Task: estimate the r2SCAN meta-GGA result for tetragonal La₂MnZnN (lanthanum manganese zinc nitride) in P4/mmm, tetragonal.
Answer: interband contribution to ε2 at 0.5 eV 61, interband contribution to ε2 at 0.75 eV 60, interband contribution to ε2 at 1 eV 40, interband contribution to ε2 at 1.25 eV 24, interband contribution to ε2 at 1.5 eV 20 and interband contribution to ε2 at 2 eV 16

Q: What does r2SCAN meta-GGA give for hexagonal SrPdPt₃B (strontium palladium platinum boride) in P6/mmm, hexagonal?
A: The interband contribution to ε2 at 3 eV is 12 and the interband contribution to ε2 at 5 eV is 4.6.

Task: estimate the r2SCAN meta-GGA result for monoclinic intermetallic Mg₂AuGa₂ in C2/m, monoclinic.
Answer: interband contribution to ε2 at 3 eV 14 and interband contribution to ε2 at 5 eV 3.2

Task: estimate the r2SCAN meta-GGA result for orthorhombic Sc₂Ir₅Sb (scandium iridium antimonide) in Pbam, orthorhombic.
Answer: interband contribution to ε2 at 0.5 eV 43, interband contribution to ε2 at 0.75 eV 44, interband contribution to ε2 at 1 eV 34, interband contribution to ε2 at 1.25 eV 30, interband contribution to ε2 at 1.5 eV 31 and interband contribution to ε2 at 2 eV 33

Q: What does r2SCAN meta-GGA give for cubic VCrFeSi (vanadium chromium iron silicide) in F4̄3m, cubic?
A: The interband contribution to ε2 at 3 eV is 36 and the interband contribution to ε2 at 5 eV is 10.

Q: What does r2SCAN meta-GGA give for triclinic Ba₂Co₂Ge₂C in P1̄, triclinic?
A: The interband contribution to ε2 at 3 eV is 8.2 and the interband contribution to ε2 at 5 eV is 7.3.

Q: What does r2SCAN meta-GGA give for cubic intermetallic Cu₂RhGa in F4̄3m, cubic?
A: The interband contribution to ε2 at 0.5 eV is 41, the interband contribution to ε2 at 0.75 eV is 16, the interband contribution to ε2 at 1 eV is 6.5, the interband contribution to ε2 at 1.25 eV is 8.0, the interband contribution to ε2 at 1.5 eV is 14 and the interband contribution to ε2 at 2 eV is 13.

Q: What does r2SCAN meta-GGA give for orthorhombic Pd₂ZrGe (palladium zirconium germanide) in Cmcm, orthorhombic?
A: The interband contribution to ε2 at 3 eV is 14 and the interband contribution to ε2 at 5 eV is 7.5.